hydroxylated hexagonal La2O3(0001), with 10.0 OH per nm², (cyclopentadienyl)tris(dimethylamido)hafnium adsorbed, 1.20 nm² cell by r²SCAN+rVV10 (remark: includes a rearrangement of the surface; the slab has a lower form; the surface has many forms, and lower ones may exist) → shortest adsorbate–surface Hf–O distance (Hf of the adsorbate, O of the surface) 2.16 Å, shortest adsorbate–surface N–H distance (N of the adsorbate, H of the surface) 1.77 Å, maximum Hf-N bond strain in the molecule on adsorption 8 %, Bader charge of the adsorbate -0.05 e
amorphous RuO2 film on Ru(0001) bearing 3.8 OH/nm² (model of the native oxide on Ru), tetrakis(dimethylamido)hafnium adsorbed on a full inhibitor layer of bis(dimethylamino)dimethylsilane (bound by SiMe2(NMe2)2 + H* → SiC4H12N* + C2H7N; 1.9 per nm²), in-plane cell area 1.57 nm² by r²SCAN+rVV10 (remark: a surface atom is drawn up, over an unknown barrier; one patch of a glass that a learned potential made) → shortest adsorbate–surface Hf–O distance (Hf of the adsorbate, O of the surface) 1.94 Å, precursor Hf height above the top non-hydrogen atom of the undisturbed layer 1.5 Å, Bader charge of the adsorbate 0.76 e